Simulation summary

Formula & System & Functional & Largest spin moment on one atom [μB] \\
\hline
rhombohedral dysprosium oxide fluoride(0001) surface & 6.3 Å thick & DFT-r2SCAN & 4.835 \\